Relaxed structures from a DFT study of the aqueous cleavage of the Si-O bond of Si(OH)2F-OSiH3 (a cluster model of SiO2) by water; 4 further explicit waters

They can include metastable forms and fragments. Learned potentials proposed many of the starting structures.

The reactants' complex (1 F, 15 H, 8 O and 2 Si atoms, singlet), relaxed in B3LYP-D4 in a continuum of water:
26
pbc="F F F"
O -1.758 -0.545 -1.076
Si -0.97 -1.705 -0.276
O 0.637 -1.694 -0.485
F -1.573 -3.079 -0.861
O -1.25 -1.727 1.312
Si -1.78 -1.027 2.706
O -0.812 1.903 -0.712
O 0.98 1.729 -2.794
O 2.051 -0.401 1.51
O 1.611 -0.906 -2.77
O 0.435 1.794 1.654
H -1.458 0.401 -0.954
H 1.03 -1.415 -1.373
H -2.724 -1.961 3.363
H -2.464 0.25 2.398
H -0.619 -0.783 3.591
H -0.352 1.916 0.175
H -1.456 2.628 -0.694
H 0.514 1.982 -3.605
H 1.046 1.013 1.641
H 1.994 -0.941 2.314
H 1.597 -0.931 0.815
H 1.417 0.068 -2.817
H 2.577 -0.981 -2.81
H 1.006 2.56 1.817
H 0.321 1.854 -2.069

The products' complex (1 F, 15 H, 8 O and 2 Si atoms, singlet), relaxed in B3LYP-D4 in a continuum of water:
26
pbc="F F F"
O -0.73 1.61 -1.909
Si 0.579 0.712 -2.255
O 1.919 1.171 -1.465
F 0.858 0.978 -3.814
O 1.405 1.549 1.144
Si 2.142 0.823 2.441
O -1.645 -1.192 0.966
O 0.289 -0.885 -2.12
O -1.225 1.456 0.756
O -2.362 -1.673 -1.61
O 0.898 -1.961 0.211
H -1.026 1.622 -0.963
H 1.832 1.333 -0.488
H 1.258 -0.213 3.028
H 3.397 0.213 1.945
H 2.466 1.829 3.484
H -2.047 -1.41 0.085
H -2.21 -1.606 1.636
H 0.593 -1.346 -1.28
H 0.409 1.585 1.114
H -1.86 2.017 1.227
H -1.482 0.513 0.936
H -1.484 -1.383 -1.943
H -2.992 -1.031 -1.972
H 0.026 -1.783 0.638
H 0.991 -2.926 0.207

An intermediate (1 F, 15 H, 8 O and 2 Si atoms, singlet), relaxed in B3LYP-D4 in a continuum of water:
26
pbc="F F F"
O -1.354 1.374 1.909
Si -1.141 0.498 0.514
O -0.51 -1.066 0.572
F -2.747 -0.105 0.554
O -1.327 1.159 -0.99
Si -2.423 1.037 -2.212
O 0.579 1.166 0.506
O 2.148 0.69 2.535
O 1.042 -1.863 -1.626
O 1.631 -1.94 2.104
O 2.038 0.664 -1.596
H -2.226 1.259 2.313
H -1.197 -1.747 0.646
H -1.86 1.763 -3.376
H -2.646 -0.381 -2.584
H -3.718 1.655 -1.836
H 1.165 1.023 1.319
H 1.14 1.007 -0.321
H 1.784 0.964 3.391
H 2.063 -0.298 2.513
H 0.447 -2.08 -2.361
H 0.449 -1.656 -0.87
H 2.283 -2.353 1.519
H 0.883 -1.684 1.516
H 1.766 1.179 -2.371
H 1.729 -0.262 -1.768

An intermediate (1 F, 15 H, 8 O and 2 Si atoms, singlet), relaxed in B3LYP-D4 in a continuum of water:
26
pbc="F F F"
O -1.114 -1.479 1.739
Si 0.488 -1.188 1.357
O 0.982 0.408 1.266
F 0.941 -1.326 2.982
O 0.012 -1.02 -0.458
Si 0.682 -1.808 -1.786
O -2.522 1.015 1.687
O 2.012 1.641 -0.948
O 1.475 -2.42 0.845
O -1.702 0.669 -0.896
O -0.292 2.71 -1.903
H -1.673 -1.737 0.991
H 1.336 0.76 2.097
H 0.37 -3.251 -1.745
H 2.138 -1.578 -1.857
H 0.018 -1.187 -2.956
H -3.469 0.911 1.864
H -2.081 0.908 -0.011
H 1.685 1.19 -0.132
H 2.699 2.252 -0.645
H -2.12 0.156 1.935
H 2.004 -2.848 1.535
H -1.246 1.485 -1.248
H -0.76 -0.246 -0.666
H 0.596 2.419 -1.566
H -0.458 3.566 -1.481
